Computed values

Formula	Symmetry	Functional	Remark	Average distance from the Ta site to its 5 nearest neighbors [Å]
chromium tantalum nitride CrTaN2	Cm	PBEsol	not the ground state	2.070